DFT results

ScGe [Cmcm] was studied in r2SCAN meta-GGA, where its electrical resistivity due to phonon scattering at 300 K in the direction of highest conductivity (r²SCAN plus any spin-orbit coupling correction) equals 10.93 uOhm cm.

Within isotropic Eliashberg theory in r²SCAN, LiNi$_4$Si [Cmmm, #65] is found to have a superconducting transition temperature from isotropic Eliashberg theory of 0.0 K.

Within G0W0 with spin-orbit coupling, AlInSb$_2$ [P$\bar{4}$m2, #115] is found to have a calculated VBM–CBM gap of 1.08 eV.

Sc8C3N [R-3m] was studied in r2SCAN meta-GGA, where its shear modulus equals 59 GPa and its elastic modulus equals 146 GPa.

Cd2Sn2SbP3 [C2] was studied in Boltzmann equation in r²SCAN, where its wave-like tunneling fraction of the lattice thermal conductivity at 300 K from the Boltzmann transport equation with r2SCAN equals 0.00 %, its κ$_L$,max/κ$_L$,min at 300 K (r2SCAN, BTE) equals 1.25, its worst-direction phonon thermal conductivity k$_{ph}$ at 300 K (Boltzmann transport, r2SCAN) equals 7.84 W/(m K), its mean ratio of phonon line width to phonon frequency at 300 K (DFT-BTE, r2SCAN) equals 0.80 % and its κ$_l$,avg (300 K, phonon BTE, r2SCAN) equals 8.80 W/(m K).

Within a calculation of effective masses (r²SCAN on HSE06's structure, without spin-orbit coupling), ZrNbO4F [Pmma] is found to have an abs(E$_c$↑ − E$_c$↓) of 0.00 eV, an energy of the next band above the CBM at the same k-point, relative to the CBM of 0.92 eV, a smallest separation ΔE$_{min}$ to the next band for near-edge hole states of 0.08 eV, a lowest hole effective mass in any crystal direction of 1.54 m_0, a hole effective mass in the heaviest direction of 47 m_0 and an absolute VBM offset between spin channels of 0.00 eV.

Within r2SCAN meta-GGA, the (312) face of Cu$_4$YZn$_2$ [I4/mmm, #139] is found to have a specific surface energy of 1.50 J m⁻².

Within r²SCANh, rubidium tetraperoxomolybdate(VI) [P2$_1$/c, #14] (remark: without LO-TO splitting) is found to have a highest-frequency Γ mode without LO–TO splitting of 976 cm⁻¹.